Calculated properties

compound	space group	case	method	remark	hole mass (harmonic mean over directions) [m_e]
Fe2GeS2Se	Pc, #7	-2.4% uniaxial strain along [001], other dimensions held	PBEsol	doubtful	0.571